Within PET-OMAD-S (machine-learned potential), tetragonal ordered Mg₀.₂₅Zn₀.₇₅S (P-4m2) is found to have an energy of formation of -0.97 eV per atom.

Within DFT (r2SCAN), monoclinic PdTe₅ (P2/m) ([100]–[010] shear strain: +3.6%) is found to have a density of states within about 0.2 eV of the Fermi level of 0.364 states/eV per atom, an energy relative to the unstrained cell of 2.501 meV/atom and a shear stress of 0.816 GPa.

Within hybrid DFT (HSE06), tetragonal HfN₄TiZr₂ (I4/mmm) (remark: doubtful: it includes the strain energy of another functional's geometry) is found to have an energy of formation of -1.78 eV per atom.

Within AM05, tetragonal Bi₃CsMg₄ (P4/mmm) is found to have a volume of 33.7 Å³ per atom.